First-principles data

amorphous In-Ga-Zn-O (In:Ga:Zn = 3:1:1), O vacancy holding one H (charge +1) | DFT-r2SCAN (remark: not checked against measurements; a learned potential made the glass; with the core hole its sign may differ; some sites include a lasting rearrangement of the glass) | 1σ of ΔEB(O 1s, initial state) over 24 sites, each averaged over O within 4 Å of the defect, referenced to those atoms without the defect 0.08 eV
amorphous In-Ga-Zn-O (In:Ga:Zn = 4:1:1), interstitial H (charge -1; with two electrons trapped on metals) | DFT-r2SCAN (remark: not checked against measurements; a learned potential made the glass; with the core hole its sign may differ; some sites may ionize in a larger cell; some sites aren't minima in HSE06; most sites include a lasting rearrangement of the glass; most sites are probably less stable than at charge +1) | 1σ of ΔEB(O 1s, initial state) over 30 sites, each averaged over O within 4 Å of the defect except hydroxyl O, referenced to those atoms without the defect 0.09 eV
In-Zn-O in the amorphous phase (In:Zn at. ratio 2:1), interstitial H (charge -1) | DFT-r2SCAN (remark: not checked against measurements; a learned potential made the glass; with the core hole its sign may differ; some sites may ionize in a larger cell; some sites aren't minima in HSE06; some sites include a lasting rearrangement of the glass; most sites probably have a lower form) | 1σ of ΔEB(O 1s, initial state) over 33 sites, each averaged over O within 4 Å of the defect, referenced to those atoms without the defect 0.08 eV
amorphous In-Ga-Zn oxide (In:Ga:Zn = 2:1:2), O vacancy holding two H (charge +2) | DFT-r2SCAN (remark: not checked against measurements; a learned potential made the glass; with the core hole its sign may differ; some sites aren't minima in HSE06; some sites include a lasting rearrangement of the glass) | 1σ of ΔEB(O 1s, initial state) over 7 sites, each averaged over O within 4 Å of the defect except hydroxyl O, referenced to those atoms without the defect 0.07 eV